Calculated properties

Task: estimate the vdW-DF3-opt1 result for Sc<sub>2</sub>AsSe (Pmmn, no. 59) (remark: doubtful: it includes the strain energy of another functional's geometry).
Answer: formation enthalpy -1.7 eV per atom

Q: What does GGA-PBEsol give for Nb<sub>2</sub>MoIr (Fm-3m, no. 225)?
A: The formation enthalpy is -0.3 eV per atom.

Q: What does PBEsol+D3(BJ) give for Mg6CdAl (P4/mmm) (remark: doubtful: it includes the strain energy of another functional's geometry)?
A: The formation enthalpy is 0.0 eV per atom.

Task: estimate the GGA-PBEsol result for AlPt<sub>2</sub>Cu<sub>5</sub> (C2/m, no. 12).
Answer: formation enthalpy -0.3 eV per atom

Q: What does HSE give for W2MoGe6 (C222)?
A: The formation enthalpy is 0.1 eV per atom.

Q: What does HSE06+D3(BJ) give for SbSe<sub>2</sub> (R-3m, no. 166)?
A: The formation enthalpy is -0.1 eV per atom.

Q: What does HSE give for TiCu2Al5 (I4/mmm)?
A: The formation enthalpy is -0.3 eV per atom.

Task: estimate the HSE result for Au<sub>5</sub>Zn<sub>4</sub>Si (P4/mmm, no. 123) (remark: doubtful: it includes the strain energy of another functional's geometry).
Answer: formation enthalpy -0.1 eV per atom

Task: estimate the GGA-PBEsol result for Ni<sub>3</sub>Pd<sub>6</sub>Sn<sub>2</sub>Bi (P3m1, no. 156).
Answer: formation enthalpy -0.2 eV per atom

Task: estimate the GGA-PBEsol result for NbVN<sub>2</sub> (Pmm2, no. 25).
Answer: formation enthalpy -1.3 eV per atom

Task: estimate the MACE-MPA-0 (machine-learned potential) result for ThCr<sub>2</sub>Ge<sub>2</sub> (I4/mmm, no. 139).
Answer: formation enthalpy -0.3 eV per atom

Task: estimate the HSE result for TiMo<sub>2</sub>TaO<sub>8</sub> (P-6m2, no. 187) (remark: doubtful: it includes the strain energy of another functional's geometry).
Answer: formation enthalpy -2.1 eV per atom